DFT results

- the reaction HI* → H* + I* on Ru(0001): optB88-vdW//rev-vdW-DF2 (remark: not checked against measurements) reaction energy (each species adsorbed separately) -2.32 eV
- elementary step cyclo[C(CH$_{2}$CH$_{3}$)CH$_{2}$CH$_{2}$CH$_{2}$CHCH]* → cyclo[C(CH$_{2}$CH$_{3}$)CH$_{2}$CH$_{2}$CHCHCH]* + H* on the Mo(110) surface: RPBE//rev-vdW-DF2 (remark: not checked against measurements) reaction energy (each species adsorbed separately) -0.49 eV
- Si$_{3}$N$_{4}$ in the amorphous state, reaction Si-N + NH3 → Si-NH2 + H-N of one molecule with one Si-N bond, representative scissile bond of 1.74 Å, attacked Si center 4-fold coordinated by N, departing N 3-fold by Si, angled 109° and 130° from that bond: r2SCAN+rVV10 (remark: this method missed its lab check on reaction energies; a learned potential made the glass; other bonds change too; the attacked bond doesn't fully break) reaction energy (from the free gas and the empty glass, negative if favourable) 1.57 eV
- conversion of the ring species cyclo[CH(SiH)CHCHCHCH]* to cyclo[CH(Si)CHCHCHCH]* with release of H* onto Co/Si-terminated CoSi$_{2}$(110): optB88-vdW//rev-vdW-DF2 (remark: not checked against measurements) reaction energy (each species adsorbed separately) 0.05 eV